First-principles data

| formula | functional | remark | valence offset (film less substrate) [eV] | conduction offset (film less substrate) [eV] |
|---|---|---|---|---|
| tetragonal NbBO₄(110)/orthorhombic TlI(111) interface, lattice match 3 | r2SCAN+rVV10 with HSE06 band edges | - | -3.32 | -1.26 |
| P21 HfZrO4(001) [ferroelectric hafnia (100)] on Ia-3 Sc2O3(100) | r2SCAN+rVV10 with HSE06 band edges | - | -0.326 | -0.291 |
| rhombohedral TlBiTe₂(011̄2)/rhombohedral KNdS₂(101̄4) interface | r2SCAN+rVV10 with HSE06 band edges | 4f levels left out | 0.462 | -2.41 |
| Fm-3m Xe(100) on Pnma CaH2(100) | r2SCAN+rVV10 with HSE06 band edges | - | -2.22 | 0.622 |